[HSE06 on r2SCAN geometries] low-density a-InGaZnO4 (ρ = 5.53 g/cm³), Zn atom (bonded to 4 O at 1.96 to 2.09 Å), defect-free, quenched sample 7 (remark: such values missed their lab check; a learned potential made the glass): C_Q(⁶⁷Zn) = -27.3 MHz